{"compound": "Cd-doped rocksalt ZnO with 50% of the cation sites substituted", "system": "0 GPa, Zn24Cd24O48 quasirandom supercell, single configuration", "method": "r2SCAN", "remark": "the same calculation in r2SCAN+rVV10 missed its lab check; an electronic state is unsure", "E − Ewz [meV per formula unit]": 85.3}
{"compound": "h-BN-like bulk AlN (layers kept flat) with 25 cat.% Sc filling consecutive basal planes one at a time", "system": "variable-cell relaxation to zero stress, Al36Sc12N48 supercell", "method": "PBEsol", "remark": "not checked against measurements", "E − Ewz [meV per formula unit]": 92.8}
{"compound": "Ca-Hf co-doped h-BN-like AlN (16.7% Ca, 16.7% Hf of cation sites), constrained to be planar", "system": "0 GPa, Al32Ca8Hf8N48 quasirandom supercell, single configuration", "method": "r2SCAN+rVV10", "remark": "not checked against measurements", "E − Ewz [meV per formula unit]": 157.9}
{"compound": "B1-phase GaN with Ge occupying 6.25% of the cation sites and 2.08% of the cation sites vacant for charge compensation", "system": "0 GPa, Ga44Ge3N48 quasirandom supercell, single configuration", "method": "r2SCAN", "remark": "the same calculation in r2SCAN+rVV10 missed its lab check", "E − Ewz [meV per formula unit]": 878.9}
{"compound": "B1-phase AlN with Zn occupying 16.7% and Ta occupying 8.33% of cation sites", "system": "0 GPa, Al36Zn8Ta4N48 quasirandom supercell, single configuration", "method": "r2SCAN+rVV10", "remark": "this method missed its lab check", "E − Ewz [meV per formula unit]": 329.7}
{"compound": "B1-phase Al0.75Sc0.25N with Hf occupying 6.25% of the cation sites and 2.08% of the cation sites vacant for charge compensation", "system": "0 GPa, Al32Sc12Hf3N48 quasirandom supercell, single configuration", "method": "HSE06 on r2SCAN+rVV10 geometries", "remark": "the same calculation in r2SCAN+rVV10 missed its lab check", "E − Ewz [meV per formula unit]": 118.7}
{"compound": "zb-GaN:La with La on 16.7% of cation sites", "system": "0 GPa, Ga40La8N48 quasirandom supercell, single configuration", "method": "HSE06 on r2SCAN+rVV10 geometries", "remark": "not checked against measurements", "E − Ewz [meV per formula unit]": 45.9}
{"compound": "zinc blende Ga0.75Sc0.25N with In on 12.5% of the cation sites", "system": "stress-free, one quasi-random Ga30Sc12In6N48 cell", "method": "PBEsol", "remark": "not checked against measurements", "E − Ewz [meV per formula unit]": 44.6}
{"compound": "zb-AlN:Lu with Lu on 4.17% of cation sites", "system": "0 GPa, Al46Lu2N48 quasirandom supercell, single configuration", "method": "LDA", "remark": "not checked against measurements", "E − Ewz [meV per formula unit]": 50.8}
{"compound": "layered hexagonal (held flat) AlN with B on 25% of the cation sites, with the dopants filling adjacent basal planes in turn", "system": "stress-free, Al36B12N48 cell", "method": "LDA", "remark": "not checked against measurements", "E − Ewz [meV per formula unit]": 509.1}
{"compound": "layered hexagonal (held flat) Al0.75Sc0.25N with P on 8.33% of the anion sites", "system": "0 GPa, Al36Sc12P4N44 quasirandom supercell, single configuration", "method": "r2SCAN+rVV10", "remark": "not checked against measurements", "E − Ewz [meV per formula unit]": 216.3}
{"compound": "La-doped rocksalt Al0.83Sc0.17N with 2.08% of the cation sites substituted", "system": "0 GPa, Al39Sc8LaN48 quasirandom supercell, single configuration", "method": "r2SCAN+rVV10", "remark": "this method missed its lab check", "E − Ewz [meV per formula unit]": 273.3}
{"compound": "ZB GaN:Zn,O (8.33% of cations replaced by Zn, 8.33% of anions by O)", "system": "0 GPa, Ga44Zn4N44O4 quasirandom supercell, single configuration", "method": "LDA", "remark": "not checked against measurements", "E − Ewz [meV per formula unit]": 5.1}
{"compound": "layered hexagonal (held flat) ZnO with Ca on 4.17% of the cation sites", "system": "stress-free, one quasi-random Zn46Ca2O48 cell", "method": "HSE06 on r2SCAN+rVV10 geometries", "remark": "not checked against measurements", "E − Ewz [meV per formula unit]": 124.2}
{"compound": "zb-Al0.83Sc0.17N:Ga with Ga on 16.7% of cation sites", "system": "0 GPa, Al32Sc8Ga8N48 quasirandom supercell, single configuration", "method": "r2SCAN", "remark": "not checked against measurements", "E − Ewz [meV per formula unit]": 66.4}
{"compound": "layered hexagonal (held flat) GaN with Mg on 4.17% of the cation sites and O on 4.17% of the anion sites", "system": "stress-free, one quasi-random Ga46Mg2N46O2 cell", "method": "LDA", "remark": "not checked against measurements", "E − Ewz [meV per formula unit]": 442.0}
{"compound": "h-BN-like bulk AlN (layers kept flat) with 8.33 cat.% B filling consecutive basal planes one at a time", "system": "variable-cell relaxation to zero stress, Al44B4N48 supercell", "method": "HSE06 on r2SCAN+rVV10 geometries", "remark": "not checked against measurements", "E − Ewz [meV per formula unit]": 287.1}
{"compound": "zb-GaN:Gd with Gd on 4.17% of cation sites", "system": "0 GPa, Ga46Gd2N48 quasirandom supercell, single configuration", "method": "PBEsol", "remark": "not checked against measurements", "E − Ewz [meV per formula unit]": 17.3}
{"compound": "layered hexagonal (held flat) Al0.67Sc0.33N with Ti on 2.08% of the cation sites and C on 2.08% of the anion sites", "system": "stress-free, one quasi-random Al31Sc16TiCN47 cell", "method": "LDA", "remark": "not checked against measurements", "E − Ewz [meV per formula unit]": 26.6}
{"compound": "rock salt Al0.83Sc0.17N with compensating vacancies on 4.17% of the cation sites and compensating vacancies on 4.17% of the N sites", "system": "0 GPa, Al38Sc8N46 quasirandom supercell, single configuration", "method": "r2SCAN", "remark": "the same calculation in r2SCAN+rVV10 missed its lab check", "E − Ewz [meV per formula unit]": 152.4}
{"compound": "layered hexagonal (held flat) Al0.67Sc0.33N with Hf on 6.25% of the cation sites and compensating vacancies on 2.08% of the cation sites", "system": "stress-free, one quasi-random Al28Sc16Hf3N48 cell", "method": "r2SCAN", "remark": "not checked against measurements", "E − Ewz [meV per formula unit]": 58.5}
{"compound": "Zn-Zr co-doped h-BN-like AlN (12.5% Zn, 12.5% Zr of cation sites), constrained to be planar", "system": "0 GPa, Al36Zn6Zr6N48 quasirandom supercell, single configuration", "method": "r2SCAN", "remark": "not checked against measurements", "E − Ewz [meV per formula unit]": 178.7}
{"compound": "GaN with 33.3% cation-site Nd doping in the layered-hexagonal (h-BN-type) phase, layers held planar", "system": "0 GPa, Ga32Nd16N48 quasirandom supercell, single configuration", "method": "r2SCAN", "remark": "not checked against measurements", "E − Ewz [meV per formula unit]": 294.3}
{"compound": "zb-Al0.75Sc0.25N:In with In on 12.5% of cation sites", "system": "0 GPa, Al30Sc12In6N48 quasirandom supercell, single configuration", "method": "HSE06 on r2SCAN+rVV10 geometries", "remark": "not checked against measurements", "E − Ewz [meV per formula unit]": 89.0}
{"compound": "Ca+V co-substituted AlN in the zinc blende structure (cation site fractions: Ca 33.3%, V 16.7%)", "system": "0 GPa, Al24Ca16V8N48 quasirandom supercell, single configuration", "method": "r2SCAN", "remark": "not checked against measurements", "E − Ewz [meV per formula unit]": 35.7}
{"compound": "zinc blende Al0.67Sc0.33N with La on 4.17% of the cation sites", "system": "stress-free, one quasi-random Al30Sc16La2N48 cell", "method": "PBEsol", "remark": "not checked against measurements", "E − Ewz [meV per formula unit]": 117.0}
{"compound": "Zr-doped layered hexagonal Al0.75Sc0.25N with charge-compensating cation vacancies (Zr on 12.5%, vacancies on 4.17% of cation sites), layers held flat", "system": "0 GPa, Al28Sc12Zr6N48 quasirandom supercell, single configuration", "method": "r2SCAN", "remark": "not checked against measurements", "E − Ewz [meV per formula unit]": 77.1}
{"compound": "rock salt Ga0.75Sc0.25N with Y on 8.33% of the cation sites", "system": "stress-free, one quasi-random Ga32Sc12Y4N48 cell", "method": "r2SCAN", "remark": "the same calculation in r2SCAN+rVV10 missed its lab check", "E − Ewz [meV per formula unit]": 444.6}
{"compound": "zb-GaN:Yb with Yb on 4.17% of cation sites", "system": "0 GPa, Ga46Yb2N48 quasirandom supercell, single configuration", "method": "r2SCAN", "remark": "not checked against measurements", "E − Ewz [meV per formula unit]": 19.7}
{"compound": "Ca+Ge co-substituted GaN in the zinc blende structure (cation site fractions: Ca 16.7%, Ge 16.7%)", "system": "0 GPa, Ga32Ca8Ge8N48 quasirandom supercell, single configuration", "method": "r2SCAN+rVV10", "remark": "not checked against measurements", "E − Ewz [meV per formula unit]": 31.3}
{"compound": "B1-phase GaN with Zr occupying 18.8% of the cation sites and 6.25% of the cation sites vacant for charge compensation", "system": "0 GPa, Ga36Zr9N48 quasirandom supercell, single configuration", "method": "HSE06 on r2SCAN+rVV10 geometries", "remark": "the same calculation in r2SCAN+rVV10 missed its lab check", "E − Ewz [meV per formula unit]": 489.0}
{"compound": "layered hexagonal (held flat) Al0.75Sc0.25N with Ca on 2.08% of the cation sites and Zr on 2.08% of the cation sites", "system": "stress-free, one quasi-random Al34Sc12ZrCaN48 cell", "method": "PBEsol", "remark": "not checked against measurements", "E − Ewz [meV per formula unit]": 74.9}